First-principles data

| crystal | symmetry | case | theory | remark | result |
|---|---|---|---|---|---|
| one Zn atom on substrate-free monolayer 1H-TaS$_2$ with an isolated O_S point defect in the top S sublayer | - | - | RPBE on rev-vdW-DF2 geometries | not checked against measurements | crossing barrier from the upper face to the lower face, with the landed adatom as initial state 3.02 eV; E$_b$(bottom→top) through the sheet, referenced to the landing site 3.28 eV |
| gas-phase dissociation SiPh(OMe)⁺ → Si(OMe) + Ph⁺ | - | - | ωB97M-V//ωB97X-D3(BJ) | not checked against measurements | dissociation energy D_0 4.09 eV |
| phosphosilicate glass with one P to eight Si (modelled as Si32P4O74) | - | reaction P-O + HCl → P-Cl + H-O of one molecule with one P-O bond, at one 1.57 Å bond picked as typical, with the attacked P bonded to 4 O, and the leaving O to 1 P and 1 Si at an angle of 134° to the bond | r2SCAN on r2SCAN+rVV10 geometries | not checked against measurements; the glass is a bond-switching model | relative energy ΔE of the reactant complex (free gas + empty glass = 0) -0.17 eV |
| ZrCl4 adsorbed on Si0.5Ge0.5(100), with OH on each dimer's Si and H on its Ge, on alternate sides of the row | - | coverage 0.82 per nm², intact | r2SCAN+rVV10 | one random arrangement of the alloy | slab deformation energy 0.16 eV; deformation energy of the adsorbate 0.33 eV; interaction term of the adsorption energy, with adsorbate and surface in their deformed geometries -1.70 eV; nonlocal dispersion contribution to the adsorption energy -0.39 eV; ZPE change on adsorption 0.02 eV; highest harmonic wavenumber of the adsorbate 397 cm-1 |
| α-cristobalite SiO$_2$(101) surface with 4.9 single silanol groups per nm² | - | Ta atom (in CH3Cl3Ta; bonded to C and 3 Cl, and to 2 O of the surface) of the adsorbed product of the step O-TaCl4* + AlMe3 → O-TaMeCl3* + AlMe2Cl (earlier: TaCl5 binds at O-H and loses Cl as HCl), coverage 0.61 per nm² | r2SCAN ΔSCF on r2SCAN+rVV10 geometries | not checked against measurements; the product may have lower forms; less sure for a transition metal in a compound | Ta 4f7/2 BE shift from Ta with 5 bonded Cl neighbors in TaCl$_5$ vapor -1.02 eV; initial-state part of BE(Ta 4f7/2) − BE(4f7/2 of Ta bonded to 5 Cl in TaCl$_5$ gas) -0.41 eV; Ta 4f7/2 BE shift due to final-state effects, referenced to Ta with 5 bonded Cl neighbors in TaCl$_5$ vapor -0.61 eV |
| elementary step CH$_3$F* + * → CH$_3$* + F* on Rh(211) | - | - | optB88-vdW//rev-vdW-DF2 | the same calculation in rev-vdW-DF2 missed its lab check | forward barrier E$_a$,fwd, referenced to the adsorbed reactant 1.02 eV; transition-state energy referenced to the vapour-phase reactant 0.62 eV |
| gaseous ZnF(acac) | - | name: (acetylacetonato)fluorozinc | binary-encounter-Bethe (BEB) theory on Hartree-Fock orbitals with an ωB97M-V threshold | not checked against measurements | maximum total electron ionization cross section σ$_{max}$ 16.0 Å²; position of the maximum in the electron ionisation cross-section 94 eV |
| gaseous WCl5(NCO) | - | name: pentachloro(isocyanato)tungsten | ωB97M-V//ωB97X-D3(BJ) | - | W-centred 5d character of the orbital holding the additional electron in the structurally relaxed anion 62 %; Cl-centred 3p character of the orbital holding the additional electron in the structurally relaxed anion 34 %; root-mean-square (RMS) radius of the orbital occupied by the extra electron in the geometry-optimized anion 1.8 angstrom |
| reaction Al(C2H5)2(EtCp)* → Al(C2H5)(EtCp)* + C2H5* on Al/Co-terminated CoAl(110) | - | - | harmonic transition-state theory on RPBE//rev-vdW-DF2 | the program warned about an electronic state | log₁₀(k_−1/s⁻¹), reverse step, per site with θ = 1 for each reacting adsorbate, T = 300 °C 7.5 |
| gas-phase ligand-exchange reaction Al(CH$_3$)$_2$Cl + AlH$_3$ → AlH(CH$_3$)Cl + AlH$_2$(CH$_3$) | - | - | ωB97X-D3(BJ) | - | r(Al–C) of the reacting bond in the first reactant 1.94 angstrom; Mayer bond order of the first reactant's reacting aluminum–carbon bond 1.10; q$_{Hirshfeld}$(Al) in the first reactant 0.58 e; r(Al-H) for the reacting bond of reactant 2 1.59 angstrom; Mayer's bond order for the reacting aluminum-hydrogen bond in the second-listed reactant 0.95; Hirshfeld charge at the Al center of the second reactant 0.49 e |
| Ru(0001), with a quarter layer of O in hcp hollows (2×2) | - | Cl atom (in Cl2Si; bonded to Si) of reacted SiCl4 (split into Cl2Si (on O and Ru) and 2 × Cl (on Ru)), coverage 0.99 per nm² | PBEsol ΔSCF on r2SCAN+rVV10 geometries | not checked against measurements; other products may be lower | Cl 2p3/2 binding energy shift relative to Cl bonded to Si in gas-phase SiCl$_4$ (work function of the adsorbate-free surface added) -2.44 eV |
| a rearranged form of amorphous Al2O3 with OH, after replacing 1.8 OH per nm² by Cl | - | 1.11 nm² cell | r2SCAN+rVV10 | a rebuilt layer, which a real surface needn't reach; one patch of a glass that a learned potential made | average Bader charge, before surface modification, on surface Al atoms that receive 1 added Cl 2.58 e; q_Al from Bader analysis, averaged over surface Al with 1 bonded added Cl, after modification 2.57 e; average backbond length to O before the modification for surface Al bound to 1 of the added Cl (intact backbonds only) 1.795 angstrom; average length of the unbroken Al–O back bonds after surface modification, for surface Al atoms with 1 added Cl attached 1.850 angstrom |
| amorphous InGaZnO_x (In/Ga/Zn molar ratio 4/2/3) | - | O atom (bonded to 2 In and 1 Ga; 2.64 Å from the defect) at interstitial H (charge +1; as a hydroxyl; nearest metals Zn at 2.4 Å, Zn at 2.5 Å, Ga at 2.6 Å, In at 2.7 Å and In at 2.8 Å) | LAK on r2SCAN geometries | such values missed their lab check; a learned potential made the glass | ¹⁷O NMR quadrupolar coupling parameter C_Q 4.62 MHz |
| SiO$_2$ on strained Si$_{0.75}$Ge$_{0.25}$(110) lattice-matched in plane to Si | - | O atom (bonded to 1 H at 1.00 Å and 2 Si at 1.74 Å; bonded to the added H; 2.6 Å into the amorphous SiO2 from the interface) at interstitial H (charge +1; 3.0 Å into the amorphous SiO2 from the interface) in a stack | hybrid DFT (HSE06) | one small model of the interface | ground-state IAO charge of O -0.76 e |
| reaction Pt(CO)$_2$(PF$_3$)(g) + e⁻ → Pt(CO)(PF$_3$)⁻(g) + CO⁺(g) + e⁻ | - | - | r2SCAN-D4//ωB97X-D3(BJ) | not checked against measurements | minimum energy thermochemically required for the reaction at 0 K 14.07 eV |
| W (wolfram) | Im$\bar{3}$m, no. 229 | in biaxial tension in (110), equal strains in the plane, free along its normal | DFT (r2SCAN) | - | effective elastic constant of the slowest sound wave at a biaxial strain of 6% 78.9 GPa; effective elastic constant of the slowest sound wave at a biaxial strain of 8% 39.7 GPa |
| gaseous Zr(OiPr)3 | - | name: triisopropoxozirconium | ωB97M-V without VV10//ωB97X-D3(BJ) | not checked against measurements | static isotropic electronic polarizability α$_{iso}$ 27.1 Å^3 |
| CH$_3$I/Al$_3$Ta(110) (Al-terminated) | - | - | rev-vdW-DF2 | this method missed its lab check on binding energies | Gibbs adsorption energy within the harmonic approximation at 200 °C and 10 Pa 0.62 eV; Gibbs adsorption energy within the harmonic approximation at 300 °C and 10 Pa 0.84 eV; Gibbs adsorption energy within the harmonic approximation at 400 °C and 10 Pa 1.05 eV |
| aqueous cleavage of the Si-C bond of Si(OH)3-CH2OH (a cluster model of a low-k film, as made or after a plasma) by HF2⁻ | - | 3 further explicit waters, etchant at 1 mol/L, associative path | DLPNO-CCSD(T)/CBS//B3LYP-D4 plus ωB97M-V/SMD solvation | this method missed its lab check | ΔG$_{RC}$ relative to isolated reactants (T = 25 °C) 27.6 kJ mol⁻¹; Gibbs free energy change at 25 °C from the separated reactants to transition state 1 (Si-F bond-forming step) 52.3 kJ mol⁻¹; ΔG(INT) vs. separated reactants (adduct, 25 °C) 22.3 kJ mol⁻¹; ΔG‡(TS2) with respect to the separated reactants for Si–C scission with H transfer at 25 °C 135.9 kJ mol⁻¹; relative Gibbs energy of the post-reaction complex (25 °C, separated reactants as zero) -114.3 kJ mol⁻¹ |
| MoC (molybdenum monocarbide) | P$\bar{6}$m2, no. 187 | copper diffusing by the vacancy mechanism, on Mo's site, paired with a vacancy of Mo | DFT (r2SCAN) | - | Q$_{Bader}$(Cu), lowest-energy state 0.54 e; m_Cu, lowest-energy state 0.0 μ_B; ΔV$_{rel}$ (ground state) -1.9 Å^3; shortest Cu-C distance in the lowest-energy state 2.08 angstrom |
| C$_6$H$_6$O$_2$(aq) | - | singlet, protonated at phenolic O ×2; ligand, in any protonation state: catecholate | B3LYP-D4/C-PCM with no outer waters | - | r(O–H) for the most positive H 0.970 angstrom; zero-point vibrational energy (ZPVE) 284.4 kJ mol⁻¹ |
| the reaction SiH2OH* → SiH2* + OH* on Mo(321) | - | - | rev-vdW-DF2 | - | O-Si bond length in the transition state (breaking bond) 2.11 angstrom; ν‡ (magnitude of the imaginary frequency, fixed slab) 199 cm-1; q$_{Bader}$(ads) at the TS -0.76 e; ZPVE correction to the forward barrier height -0.01 eV |
| peroxide O-O bond arising from self-trapping of holes (net charge +2) in amorphous In-Ga-Zn-O with [In]:[Ga]:[Zn] = 2:1:3 | - | on atoms within a few Å of an O site at the top of the valence band, originally bonded to Ga at 1.98 Å, Zn at 2.02 Å, In at 2.22 Å, In at 2.30 Å, Fermi level at the conduction band minimum, against the perfect film | DFT (r2SCAN) | a learned potential made the glass; not checked against measurements, and a related check on crystals missed; one site in one model; the holes would rather be in the valence band | ΔE$_f$ (charge +2) 3.04 eV |
| 2H-WSe2 | P63/mmc | Ge on Se's site, with the pure elements as reservoirs | hybrid DFT (HSE06) | not checked against measurements | defect formation enthalpy with the Fermi energy at midgap 2.88 eV; preferred defect charge q with the electron chemical potential at mid-gap -1 e; E$_f$(q = 0, E$_F$ = E$_{VBM}$) 3.15 eV; E$_f$(q = -1, E$_F$ = E$_{VBM}$) 3.64 eV; E$_f$(q = -2, E$_F$ = E$_{VBM}$) 4.79 eV |